At the SevenNet-l3i5 (machine-learned potential) level, the YIn2GaN4 (010) surface (Cm, #8) (slab thickness = 3.6 Å) shows a surface energy of 0.88 J/m².

According to r²SCAN, the point defect Va_O⁰ (next to 2 Al and 1 Ga) in InGaAl2O6 (Cm, #8) (pure-element reservoirs, 30-atom supercell) (remark: doubtful: it includes the strain energy of another functional's geometry) has a defect formation enthalpy ΔHf of 5.31 eV.

At the GGA-PBEsol level, a (100) film of HfTi2 (about 7 Å thick ({111} on the underlying cubic axes), with Ta for the outermost Ti) shows a density of states within about 0.2 eV of the Fermi energy of 1.522 states/eV per atom.

At the GGA-PBEsol level, a (010) film of PtGe (about 7 Å thick, with Zr for the outermost Pt) shows a work function φ of 4.05 eV.